crystal	symmetry	case	theory	remark	result
tetragonal Hf₈Ru₃Pt	No. 123	-	BLYP	-	computed band gap 0.00 eV
Sr2ZrAu3Sb4	P-4m2	on the lattice of Sr2ZrPd3Sb4	MACE-MPA-0 (machine-learned potential)	-	elastic constant C44 16.41 GPa; isotropic Poisson ratio (VRH) 0.409
rhombohedral Cs₃MoO₃H₃	No. 146	uniaxial strain ∥ [11̄00]: +2%	DFT-HSE06	doubtful: the cell's symmetry or starting geometry may have kept it from a lower structure	strain-induced change in total energy 1.151 meV/atom; uniaxial stress (+ tensile, − compressive) 0.407 GPa
orthorhombic Rh₂SiAs	No. 26	-	r2SCAN+SOC	-	electronic DOS in a window of about ±0.2 eV centered on the Fermi energy 0.165 states/eV per atom
monoclinic BaScAgSe₃	No. 11	(001)-plane biaxial strain: +1.6%	DFT-PBEsol	-	CBM effective mass 0.52 m_e
tetragonal InGaAlTe₄	No. 82	-	DFT-PBEsol	-	cell volume per atom 32.1 Å^3/atom
tetragonal ordered ZnS₀.₂₅Se₀.₅Te₀.₂₅	No. 115	-	TASK	-	CBM effective mass 0.18 m_e
La2CoCrO6	R-3	-	PBEsol+U	-	maximum local spin moment 2.525 μB